Computed values

V-Ru compound V2Ru [I4/mmm, No. 139], neutral Ru vacancy defect (Va_Ru), 27-atom cell, Ru-rich growth conditions; MACE-MPA-0 (machine-learned potential); formation energy: 3.3 eV
TaMo2CN2 [P-6m2, No. 187], neutral Ta vacancy defect (Vac_Ta), 24-atom simulation cell, with respect to the elemental phases; PET-OMat-S (machine-learned potential); formation energy: 2.2 eV
Si5Ge4Sn [Cm, No. 8], neutral interstitial Ge (Ge_i), 30-atom simulation cell, with respect to the elemental phases; r²SCAN; formation energy: 4.1 eV
Nb-W-Mo compound Nb5W2Mo5 [C2/m, No. 12], neutral Mo vacancy defect (Vac_Mo) (next to 2 Mo and 6 Nb), 36-atom simulation cell, with respect to the elemental phases; r2SCAN+SOC; formation energy: 3.6 eV
Al4Ta2C5 (aluminum tantalum carbide) [C2/m, No. 12], neutral C vacancy defect (Vac_C) (next to 3 Al and 3 Ta), 33-atom simulation cell, with respect to the elemental phases; MACE-MPA-0 (machine-learned potential); formation energy: 0.5 eV
LaZrNi8B2 (lanthanum zirconium nickel boride) [P6/mmm, No. 191], neutral La antisite on the Ni site (La_Ni) (6-fold site), 36-atom simulation cell, with respect to the elemental phases; HSE06 (remark: doubtful: it includes the strain energy of another functional's geometry); formation energy: 1.1 eV
BaFe2C2 (barium iron carbide) [I4/mmm, No. 139], neutral interstitial Fe (Fe_i), 25-atom simulation cell, with respect to the elemental phases; PBEsol; formation energy: 2.3 eV
Sc3CuZn3Si2 (scandium copper zinc silicide) [P31m, No. 157], neutral Sc antisite on the Zn site (Sc_Zn), 27-atom simulation cell, with respect to the elemental phases; optB88-vdW (remark: doubtful: it includes the strain energy of another functional's geometry); formation energy: 0.8 eV